Calculated properties

crystal & symmetry & system & method & remark & surface energy [J/m²] & measured \\
\hline
rock salt NbC & #225 & (001) surface, 17.9 Å thick & DFT (PBE) & - & 1.41 & NbC (Fm-3m): mean surface energy = 2.35 J/m² \\
Ta5NbC6 & #12 & (100) surface, 4.7 Å thick & DFT (PBEsol) & - & 3.80 & - \\
ordered Cd0.5Zn0.5Se & #8 & (010) surface, 8.3 Å thick & DFT (PBE) & doubtful: it includes the strain energy of another functional's geometry & 0.21 & - \\
GeSiCSn & #156 & (11-20) surface, 5.6 Å thick & DFT (PBE) & - & 0.91 & - \\
ZrTiNiSi3 & #38 & (010) surface, 7.4 Å thick & DFT (PBEsol) & - & 1.79 & - \\
ordered W0.75Mo0.25 & #11 & (010) surface, 6.7 Å thick & DFT (PBEsol) & - & 3.54 & - \\
C40 NbSi2 & - & (0001) surface, 13.2 Å thick & RPBE & doubtful: it includes the strain energy of another functional's geometry & 2.11 & - \\
low cristobalite (SiO2) & - & (100) surface, 7.4 Å thick & MS2 & doubtful: it includes the strain energy of another functional's geometry & 0.67 & SiO2 (amorphous): mean surface energy = 0.27 J/m² (surface enthalpy) \\
Cu3Sn & P63/mmc & (0001) surface, 8.6 Å film & r2SCAN+D3(BJ) & doubtful: it includes the strain energy of another functional's geometry & 1.47 & - \\
ZrTiO4 & P2/c & (001) surface, 7.6 Å film & DFT-LDA & doubtful: it includes the strain energy of another functional's geometry & 1.38 & - \\
KLaTi2O6 & #121 & (100) surface, 11.1 Å thick & SevenNet-0 (machine-learned potential) & - & 0.72 & - \\
ordered Hg0.5Zn0.5S & #186 & (10-10) surface, 3.4 Å thick & DFT (PBEsol) & - & 0.24 & - \\
Pb4SnSe5 & #139 & (100) surface, 8.6 Å thick & DFT (PBEsol) & - & 0.35 & - \\
TiAlN2 & P3m1 & (11-20) surface, 6.3 Å film & DFT-LDA & doubtful: it includes the strain energy of another functional's geometry & 1.93 & - \\
LaNbO4 & I41/a & (001) surface, 8.8 Å film & TPSS & doubtful: it includes the strain energy of another functional's geometry & 0.63 & - \\
GeSe2 & #43 & (010) surface, 9.7 Å thick & PBE+D3 & doubtful: it includes the strain energy of another functional's geometry & 0.37 & - \\
ordered AlP0.75As0.25 & #8 & (010) surface, 7.8 Å thick & PET-MAD-S 1.6 (machine-learned potential) & - & 0.94 & - \\
NiSbS & P213 & (001) surface, 11.9 Å film & MACE-MPA-0 (machine-learned potential) & - & 0.52 & - \\
rock-salt MgSe & Fm-3m & (001) surface, 8.2 Å film & r2SCAN meta-GGA & - & 0.42 & - \\
BaCd2CTe & P3m1 & (11-20) surface, 4.4 Å film & PET-MAD-S 1.6 (machine-learned potential) & - & 0.44 & - \\
LuGaO3 & #161 & (11-20) surface, 8.1 Å thick & r2SCAN meta-GGA & - & 1.36 & - \\
ordered Sc0.6In0.2Al0.2N & #107 & (110) surface, 4.4 Å thick & PET-OMat-S (machine-learned potential) & - & 0.93 & - \\
In2AlAs3 & I-4m2 & (100) surface, 6.4 Å film & MACE-MPA-0 (machine-learned potential) & - & 0.52 & - \\
CuAl3 & #12 & (010) surface, 6.9 Å thick & DFT (PBEsol) & - & 1.15 & - \\
sphalerite (ZnS) & - & (110) surface, 13.3 Å thick & Stillinger-Weber (force field) & - & 1.19 & - \\
Ru2Ir & #12 & (001) surface, 18.7 Å thick & PET-OMAD-S (machine-learned potential) & - & 3.27 & - \\
Nb2WCN2 & #38 & (010) surface, 8.9 Å thick & DFT (PBE) & - & 2.95 & - \\
YPb2TaO6 & #38 & (010) surface, 12.4 Å thick & r2SCAN meta-GGA & doubtful: it includes the strain energy of another functional's geometry & 0.75 & - \\
chalcopyrite CdSnP2 & #122 & (110) surface, 8.3 Å thick & r2SCAN meta-GGA & - & 0.70 & - \\
Fe2CoPd & #63 & (001) surface, 4.0 Å thick & EAM (force field) & - & 1.65 & - \\
TiSi2-type TiGe2 & - & (100) surface, 11.2 Å thick & SevenNet-0 (machine-learned potential) & - & 0.95 & - \\
YNbO4 & #4 & (100) surface, 5.1 Å thick & DFT (PBEsol) & - & 1.00 & - \\